DFT results

the reaction CH3CHCH2* → CH3CCH2* + H* on Al-terminated RuAl(100) by harmonic transition-state theory on rev-vdW-DF2 (remark: this method missed its lab check on barriers) => log10 k_fwd (s⁻¹) at 200 °C 3.1, log10 k_fwd (s⁻¹) at 300 °C 4.7, log10 k_fwd (s⁻¹) at 400 °C 5.9, log10 of the backward rate constant in site⁻¹ s⁻¹ at 300 °C and unit coverages 7.2, log10 of the reactive sticking probability at 300 °C -5.1
H₃PO₄-promoted Si–N hydrolysis of the silicon nitride model cluster Si(NHSiH₃)₂(NH₂)-NHSiH₃ in water, extra explicit waters: 3, etchant: 1 M, mechanism: associative by ωB97M-V/C-PCM//B3LYP-D4 (remark: this method missed its lab check) => G(product complex) − G(separated reactants) at 25 °C -29.8 kJ/mol
regular Hf–O bond near the interface between amorphous In₂O₃ and amorphous HfO₂ on top of it, 2.0 Å into the amorphous HfO2 from interface 1, total charge 0, reaction: Hf-O + H2 → Hf-H + H-O by r2SCAN+rVV10 (remark: one path at one site in one model; an end point may not be fully relaxed; not checked against measurements) => initial-state energy relative to the isolated neutral site and gas-phase H₂ 0.36 eV, transition-state energy relative to the isolated neutral site and gas-phase H₂ 1.74 eV
substrate-free HfO₂ film 6 cation layers thick, cut parallel to the (001) plane of the tetragonal P42/nmc crystal, ε∥ = +1.5% (biaxial), both faces clean, (hkl) in the 3.6 × 3.6 × 5.2 Å setting by r2SCAN+rVV10 (remark: not checked against measurements; it may have no barrier to the lower form; only metastable; the k-mesh can miss a band edge) => bulk-referenced electron affinity (average of the two surfaces) 3.09 eV
product complex for the gas-phase abstraction reaction WF₆ + CH₃ → WF₅ + CH₃F, spin doublet by ωB97X-D3(BJ) => S − ΣS(free reactants) at 298 K, 1 bar -93.1 J/(mol K), net Hirshfeld charge on the first reactant moiety -0.26 e, summed atomic spin populations Σρ_spin of the reactant 1 fragment 1.00
gas-phase dissociative electron attachment e⁻ + WO2Me2 → W(O)Me2⁻ + O by CCSD(T)//ωB97X-D3(BJ) (remark: not checked against measurements; some of this molecule's thresholds have a large triples correction) => thermochemical threshold at 0 K 6.51 eV
TiAlN₂ [I4₁/amd], interstitial manganese (Mnᵢ) diffusion, alloy with an ordered atomic arrangement by optB86b-vdW on r2SCAN geometries (remark: not checked against measurements) => Em (3D) 0.72 eV, solution energy at the highest saddle point, relative to bulk Mn 7.94 eV
NiCl₂(10-14) slab, ligand transfer Cl* + Si(CH3)3(NMe2) → NMe2* + SiCl(CH3)3, which hands NMe2 to a top Ni atom (originally bonded to 5 Cl), simulation cell with a 1.44 nm² cross-section parallel to the surface by HSE06-D3(BJ)//r2SCAN+rVV10 (remark: r2SCAN+rVV10 missed its lab check on barriers; includes a rearrangement after desorption; its electronic state is in doubt) => overall barrier including desorption (largest rise from any state to a later one) 2.02 eV
anatase TiO2, (101) film at +3% biaxial strain, space group C2/m by DFT-LDA (remark: not checked against measurements) => calculated E_gap 2.18 eV
gaseous ScMe(OH), name: hydroxo(methyl)scandium by ωB97M-V//ωB97X-D3(BJ) (remark: not checked against measurements) => IE_ad 5.98 eV
elementary step SiH₃CH₃* → SiH₂CH₃* + H* over the silicon-terminated (021) facet of C49-phase TiSi₂ (axis convention a < c < b) by RPBE//rev-vdW-DF2 (remark: DFT didn't follow the whole path) => saddle-point energy with respect to the gaseous reactant 0.49 eV
In₀.₂₅Ga₀.₇₅N(0001) with H background coverage around the reaction site, reaction Mg(C5H5)2(g) + NH2* → NH(MgC5H5)* + C5H6(g) (exchange with a surface group; the two bonds swap partners) at a surface Ga atom, 75% H coverage of the top-layer atoms, H bonded to a neighbouring Ga, lateral cell area 1.11 nm² by r2SCAN+rVV10 (remark: one random arrangement of the alloy; the saddle covers only a later part of the step) => zero-point correction to the activation barrier (from an intermediate) -0.08 eV, difference in zero-point energy between the transition state and the separated reactants -0.04 eV